Compound & Case & Functional & Remark & Result \\
\hline
the reaction cyclo[C(CC)CCCHCHCH]* → cyclo[C(C)CCCHCHCH]* + C* on Ru(10-15) & - & optB88-vdW//rev-vdW-DF2 & not checked against measurements & energy change of the surface reaction, each species adsorbed on its own 0.01 eV \\
Mo(110) with 0.9 O per nm² on its terrace & etch step *MoO2 + *O → MoO3(g) (the Mo is an adatom, and takes O from the terrace), 1.12 nm² cell & rev-vdW-DF2//r2SCAN+rVV10 & not checked against measurements; its electronic state is in doubt & energy change of reaction through to fully separated products 6.92 eV; E_rxn to the adsorbed product state 0.83 eV; desorption energy of the gaseous reaction product 6.09 eV \\